Calculated properties

Crystal	Theory	Remark	Result
tetragonal LaOF(100)/orthorhombic Sr<sub>3</sub>GeO(100) heterojunction	r2SCAN+rVV10 with HSE06 band edges	-	valence offset (film less substrate) -4.64 eV; conduction offset (film less substrate) 1.10 eV
cubic MgPd(110) on top of rhombohedral KPrO<sub>2</sub>(10-14)	r2SCAN+rVV10	-	shortest distance across 2.01 Å; interface dipole 2.22 eV
largely disordered Zr<sub>3</sub>Ru/a-HfO<sub>2</sub>, interfacial oxygen 2 nm⁻²	r2SCAN meta-GGA	a learned potential made the glass	work function of the parted electrode 3.700 eV; unrelaxed work of separation 4.309 J/m²
CoGa<sub>3</sub>/InGaAs<sub>2</sub>(001) contact	r2SCAN with HSE06 band edges	this method failed its lab check	electron barrier -0.03 eV; hole barrier 0.55 eV
Ti<sub>3</sub>Au/InAlAs<sub>2</sub>(110) contact	r2SCAN with HSE06 band edges	this method failed its lab check	electron barrier 0.39 eV; hole barrier 0.97 eV
hexagonal CuI(10-10)/tetragonal Sm<sub>2</sub>O<sub>2</sub>Te(102) heterojunction	r2SCAN+rVV10 with HSE06 band edges	4f levels left out	valence offset (film less substrate) -0.45 eV; conduction offset (film less substrate) 0.12 eV
zircon-type ZrSiO<sub>4</sub>(100) on top of tetragonal ZnSnAs<sub>2</sub>(101)	r2SCAN+rVV10	-	work of separation 0.54 J/m²; shortest distance across 2.07 Å; interface dipole -0.16 eV
NiGa/GaN(000-1) contact	r2SCAN with HSE06 band edges	this method failed its lab check	electron barrier 0.64 eV; hole barrier 2.51 eV
Tc in Ni at 650 K	r2SCAN meta-GGA	-	free energy of segregation to grain boundaries -0.199 eV; segregation energy at the deepest site -0.314 eV; volume added per dissolved atom 4.162 Å³
Er/BeTe(110) contact	r2SCAN with HSE06 band edges	this method failed a lab check: a barrier's change between two contacts on one III–V crystal; this method failed a lab check: a barrier's change between two nitrides or other such compounds on Si or Ge; 4f levels left out	electron barrier 0.81 eV; hole barrier 1.59 eV
4H-CdBr<sub>2</sub>(0001) [4H polytype]/rhombohedral CuInO<sub>2</sub>(01-12) heterojunction	r2SCAN+rVV10 with HSE06 band edges	-	valence offset (film less substrate) -2.57 eV; conduction offset (film less substrate) -0.37 eV
a-GeO<sub>2</sub>/InP interface	dielectric-dependent PBE0	a learned potential made the glass; this method failed its lab check	computed insulator gap 6.645 eV
largely disordered LuNi on amorphous ZrO2	r2SCAN meta-GGA	a learned potential made the glass	work function of the parted electrode 3.148 eV; unrelaxed work of separation 4.813 J/m²
crystalline TaZrN2 on amorphous HfO2 with 7 O/nm² between them	r2SCAN meta-GGA	a learned potential made the glass	work function of the parted electrode 5.310 eV
MgAu/6H-SiC(0001) contact	r2SCAN with HSE06 band edges	this method failed its lab check	electron barrier 1.11 eV; hole barrier 1.80 eV
tetragonal CuGaS<sub>2</sub>(110)/cubic GaP(110) heterojunction	r2SCAN+rVV10 with dielectric-dependent hybrid r2SCAN band edges	this method missed its lab check	conduction offset (film less substrate) -0.10 eV